Calculated properties

Crystal  Case  Functional  Remark  Result
bare hexagonal La2O3(0001)  C atom (bonded to H, N and C; one of 2 alike) of intact adsorbed pyridine, coverage 0.83 per nm²  PBEsol ΔSCF on r²SCAN+rVV10 geometries  not checked against measurements; a little less sure, as it converged slowly  core-level C 1s binding-energy shift relative to C bonded to H, N and C in gaseous pyridine -0.39 eV
amorphous HfO2 with 6.7 OH per nm²  C atom (bonded to H and 2 C; one of 4 alike) of intact adsorbed benzotriazole, coverage 0.84 per nm²  HSE06 ΔSCF on r²SCAN+rVV10 geometries  not checked against measurements; one small patch, and a learned potential made the glass  core-level C 1s binding-energy shift (relative to C bonded to H and 2 C in gaseous benzotriazole, a mean over 4 such atoms) -0.74 eV
bare Mo(110)  C atom (bonded to 3 H and Pt, and to Mo of the surface; one of 2 alike) of intact adsorbed Pt(MeCp)Me3, coverage 0.89 per nm²  r²SCAN ΔSCF on r²SCAN+rVV10 geometries  not checked against measurements; partly dissociated, with a bond stretched by over 18%  C 1s BE shift (adsorbate-free surface WF added, ref. C bonded to 3 H and Pt in MeCpPtMe3 gas) -0.65 eV; initial-state part of the C 1s shift (relative to C bonded to 3 H and Pt in gaseous Pt(MeCp)Me3, after adding the adsorbate-free surface's work function) 1.73 eV; final-state (screening) part of the C 1s shift (relative to C bonded to 3 H and Pt in gaseous Pt(MeCp)Me3, after adding the adsorbate-free surface's work function) -2.38 eV
dehydrated a-SiO$_{2}$ surface carrying free OH groups (1.4 per nm²) alongside strained, exposed Si atoms  C atom (in C6H16NSi; bonded to H, N and 2 C; one of 2 alike) of reacted SiH3(NiPr2) (split into C6H16NSi (on O) and H (on Si)), adsorption density 0.69 nm⁻²  PBEsol ΔSCF on r²SCAN+rVV10 geometries  not checked against measurements; one small patch, and a learned potential made the glass; the surface is metastable, as it has a lower form; other products may be lower  core-level C 1s binding-energy shift (relative to C bonded to H, N and 2 C in gaseous SiH3(NiPr2)) -0.19 eV
Al(111) (clean surface)  C atom (in C11H10Co2O5; bonded to 3 H and C; one of 3 alike) of the adsorbed product of the step CCTBA → CO* + C11H10Co2O5* (CCTBA dissociates at its Co-C bond), adsorption density 0.91 nm⁻²  r²SCAN ΔSCF on r²SCAN+rVV10 geometries  not checked against measurements; the product may have lower forms  core-level C 1s binding-energy shift (relative to C bonded to 3 H and C in gaseous CCTBA, after adding the adsorbate-free surface's work function) -1.76 eV; initial-state part of the C 1s shift (relative to C bonded to 3 H and C in gaseous CCTBA, after adding the adsorbate-free surface's work function) -0.12 eV; final-state (screening) part of the C 1s shift (relative to C bonded to 3 H and C in gaseous CCTBA, after adding the adsorbate-free surface's work function) -1.64 eV
W(110) (clean surface)  C atom (in C5H4; bonded to H and 2 C, and to W of the surface; one of 2 alike) of the adsorbed product of the step C5H5* → C5H4* + H* (earlier: Cp is adsorbed alone), adsorption density 0.88 nm⁻²  r²SCAN ΔSCF on r²SCAN+rVV10 geometries  not checked against measurements; the product may have lower forms  core-level C 1s binding-energy shift (relative to C bonded to H and 2 C in gaseous CpH, C-C 1.35 to 1.46 Å, after adding the adsorbate-free surface's work function) -0.67 eV; initial-state part of the C 1s shift (relative to C bonded to H and 2 C in gaseous CpH, C-C 1.35 to 1.46 Å, after adding the adsorbate-free surface's work function) 2.40 eV; final-state (screening) part of the C 1s shift (relative to C bonded to H and 2 C in gaseous CpH, C-C 1.35 to 1.46 Å, after adding the adsorbate-free surface's work function) -3.07 eV
bare, unpassivated (111) Cu$_{2}$O  C atom (bonded to H, 2 C and Ru; one of 6 alike) of intact adsorbed Ru(EtCp)2, adsorption density 0.81 nm⁻²  HSE06 ΔSCF on r²SCAN+rVV10 geometries  not checked against measurements; another termination may be more stable; the surface is metastable, as it has a lower form  core-level C 1s binding-energy shift (relative to C bonded to H, 2 C and Ru in gaseous Ru(EtCp)2, a mean over 6 such atoms) 0.25 eV
ruthenium (0001) bearing a complete H adlayer in the fcc positions  C atom (bonded to 2 H, N and C; one of 2 alike) of intact adsorbed SiH3(NEt2), adsorption density 0.99 nm⁻²  PBEsol ΔSCF on r²SCAN+rVV10 geometries  not checked against measurements  core-level C 1s binding-energy shift (relative to C bonded to 2 H, N and C in gaseous SiH3(NEt2), after adding the adsorbate-free surface's work function) -0.82 eV
clean wurtzite ZnO(10$\bar{1}$0)  C atom (in C9H21O3Ti; bonded to 3 H and C; C-C 1.51 Å; one of 4 alike) of the adsorbed product of the step Ti(OiPr)4 → Ti(OiPr)3* + OiPr*, adsorption density 0.75 nm⁻²  HSE06 ΔSCF on r²SCAN+rVV10 geometries  not checked against measurements; the product may have lower forms  core-level C 1s binding-energy shift (relative to C bonded to 3 H and C in gaseous Ti(OiPr)4) -0.19 eV
(100)-oriented Si$_{0.5}$Ge$_{0.5}$ in the 2×1 dimer reconstruction with one chemisorbed Cl at every dimer atom  C atom (in C2H5; bonded to 3 H and C) of reacted GaEt3 (split into C4H10ClGa (with Cl from the slab, on Cl) and C2H5 (on Ge)), adsorption density 0.82 nm⁻²  PBEsol ΔSCF on r²SCAN+rVV10 geometries  not checked against measurements; one random arrangement of the alloy; other products may be lower  shift in carbon 1s binding energy from that of carbon bonded to 3 H and one C in gaseous triethylgallium (TEG) -0.64 eV
Cu(111) (clean surface)  C atom (bonded to 2 H and 2 C) of intact adsorbed (3-aminopropyl)triethoxysilane, adsorption density 0.67 nm⁻²  r²SCAN ΔSCF on r²SCAN+rVV10 geometries  not checked against measurements  core-level C 1s binding-energy shift (relative to C bonded to 2 H and 2 C in gaseous APTES, after adding the adsorbate-free surface's work function) -0.41 eV; initial-state part of the C 1s shift (relative to C bonded to 2 H and 2 C in gaseous APTES, after adding the adsorbate-free surface's work function) 1.55 eV; final-state (screening) part of the C 1s shift (relative to C bonded to 2 H and 2 C in gaseous APTES, after adding the adsorbate-free surface's work function) -1.96 eV
bare Ge(100), with buckled dimers (p(2×2))  C atom (bonded to 3 H and Ga; one of 3 alike) of intact adsorbed GaMe3, coverage 0.78 per nm²  HSE06 ΔSCF on r²SCAN+rVV10 geometries  not checked against measurements; at best metastable, as a reacted form is lower  C 1s core-level shift relative to C bonded to 3 H and Ga in gas-phase GaMe3 -2.22 eV
clean α-Al$_{2}$O$_{3}$(0001) surface  C atom (bonded to 3 H and N; one of 6 alike) of intact adsorbed Al(NMe2)3, adsorption density 0.73 nm⁻²  PBEsol ΔSCF on r²SCAN+rVV10 geometries  not checked against measurements; partly dissociated, with a bond stretched by over 18%  shift in carbon 1s binding energy from that of C bonded to 3 H and N in vapor-phase tris(dimethylamino)aluminum (TDMAA) -0.45 eV
SiO2 on 4H-SiC(11-20)  C atom (bonded to 1 C at 1.58 Å and 3 Si at 1.89 to 1.96 Å; 1.7 Å from the defect's centre; 3.7 Å into the 4H-SiC from the interface) at a Si vacancy (charge -1; spin moment 1 μB; 2.2 Å into the 4H-SiC from the interface) in a stack  HSE06 ΔSCF  atoms' shifts narrowly missed their lab check; one small model of the interface; the mean of any spin-split line; includes a wider rearrangement of the stack; atoms move off their sites  C 1s binding energy minus its average over interior sites of the 4H-SiC without the defect 0.46 eV
silicon (100) surface (2×1) whose dimers each carry one hydrogen atom and one OH group, with all the groups on the same side of the row  C atom (bonded to 3 H and C; one of 4 alike) of intact adsorbed Hf(NEtMe)4, adsorption density 0.42 nm⁻²  r²SCAN ΔSCF on r²SCAN+rVV10 geometries  not checked against measurements; the surface is metastable, as it has a lower form; at best metastable, as a reacted form is lower  C 1s CLS (ref.: C bonded to 3 H and 1 C in gaseous Hf(NMeEt)4) -0.64 eV; initial-state part of the C 1s binding-energy shift relative to C bonded to 3 H and C in gas-phase Hf(NEtMe)4 0.11 eV; C 1s core-level shift, final-state (screening) term, referenced to C bound to 3 H and C in gaseous TEMAH -0.75 eV
bare, unpassivated (110) InP  C atom (in CH3; bonded to 3 H, and to In of the surface) of the adsorbed product of the step InMe3 → InMe2* + Me*, adsorption density 0.68 nm⁻²  HSE06 ΔSCF on r²SCAN+rVV10 geometries  not checked against measurements; the product may have lower forms  C 1s binding energy shift with respect to C bound to 3 H and one In in gaseous trimethylindium -1.57 eV